transition-state theory on rev-vdW-DF2//r2SCAN+rVV10 run on amorphous SiO2 with 4.1 OH per nm², MoO2Br2 adsorbed on a full inhibitor layer of bis(dimethylamino)dimethylsilane (bound by SiMe2(NMe2)2 + H* → SiC4H12N* + C2H7N; 2.1 per nm²), less one molecule per cell,, 1.45 nm² cell, gas at 10 Pa (remark: not checked against measurements; one patch of a glass that a learned potential made; the reference layer relaxed to a lower form; the slab has a lower form; with estimated vibrations) finished: log10(equilibrium coverage) of the molecularly adsorbed species at 400 °C, as a fraction of sites and with reactions neglected = -9.2